First-principles data

compound	system	theory	remark	Bader effective charge of xenon [e]	largest shift in position of a host atom [angstrom]	glass-network distortion energy ΔE_dist [eV]
SiO2 with an amorphous structure	one Xe atom, saddle-point configuration at one amorphous cell's Si8O8 ring bottleneck, nearest atom 2.06 Å from the center in the gas-free matrix, minimum penetrant–matrix distance Xe–O 2.79 Å	r2SCAN+rVV10	a learned potential made the glass	0.06	0.83	1.34
SiN:H (amorphous, H content 20 at.%, model Si44N62H26)	one Xe atom, saddle point at one simulation cell's bottleneck, Si8N8 ring, centered 1.27 Å from the closest atom of the pristine glass, closest contact Xe···H = 2.46 Å	r2SCAN+rVV10	the glass is a bond-switching model	0.04	1.33	1.99